Calculated properties

Calculations on the (1 1 0) surface of Mn<sub>4</sub>CuAl<sub>5</sub> intermetallic (P4/mmm, #123) (7.8 Å thin film) with r2SCAN yield a magnetic moment of 1.31 μB per atom.